Computed values

According to PET-OMAD-S (machine-learned potential), TaNbO5 in #11 (biaxially strained by +1.5% in the (001) plane) has an E(ε) − E(0) of 7.336 meV per atom and an average in-plane normal stress (+ tensile, − compressive) of 5.899 GPa.